Pna2₁ ZnGeN₂ (100) grown on P6₃mc ZnO (10-10) by r2SCAN+rVV10 with HSE06 band edges => valence offset (film less substrate) 0.825 eV, conduction offset (film less substrate) 1.57 eV
P3121 GeO2(10-10) on Pnma SrZnO2(001) by r2SCAN+rVV10 with HSE06 band edges => valence offset (film less substrate) -1.57 eV, conduction offset (film less substrate) 0.00256 eV
P6/mmm Li3N(10-10) on P63/mmc Mg3BN3(10-10) by r2SCAN+rVV10 with HSE06 band edges => valence offset (film less substrate) 0.947 eV, conduction offset (film less substrate) 0.375 eV
Pm-3m RbCaF₃ (110) grown on Fm-3m SnF₃ (110), fit 2 by r2SCAN+rVV10 with HSE06 band edges => valence offset (film less substrate) -2.41 eV, conduction offset (film less substrate) 2.33 eV
P-3m1 MgCl₂ (0001) grown on F-43m ZnTe (100), fit 2 by r2SCAN+rVV10 with HSE06 band edges => valence offset (film less substrate) -3.95 eV, conduction offset (film less substrate) 1.01 eV
F-43m InSb (110) grown on Pnna GeAsSe (001) by r2SCAN+rVV10 with HSE06 band edges => valence offset (film less substrate) 1.33 eV, conduction offset (film less substrate) -0.860 eV
P-1 HfZrO₄ (001) [baddeleyite (001)] grown on P-43m Cu₃NbS₄ (110) by r2SCAN+rVV10 with HSE06 band edges => valence offset (film less substrate) -2.12 eV, conduction offset (film less substrate) 0.674 eV
F-43m InAs (110) grown on P-62m SrAs (10-10) by r2SCAN+rVV10 with HSE06 band edges => valence offset (film less substrate) 0.0772 eV, conduction offset (film less substrate) -0.203 eV
P4/mmm K₂PdCl₄ (001) grown on R-3c Al₂O₃ (01-12) by r2SCAN+rVV10 with HSE06 band edges => valence offset (film less substrate) 0.284 eV, conduction offset (film less substrate) -4.86 eV
Fm-3m KBr (100) grown on Fm-3m BaSe (100) by r2SCAN+rVV10 with HSE06 band edges => valence offset (film less substrate) -1.95 eV, conduction offset (film less substrate) 0.899 eV
R-3m BaTiF₆ (11-20) grown on R-3m SrNiF₆ (10-10) by r2SCAN+rVV10 with HSE06 band edges => valence offset (film less substrate) 0.0578 eV, conduction offset (film less substrate) 2.86 eV
4H SiC (11-20) grown on I4₁/amd SrCu₂O₂ (100) by r2SCAN+rVV10 with HSE06 band edges => valence offset (film less substrate) 0.889 eV, conduction offset (film less substrate) 0.937 eV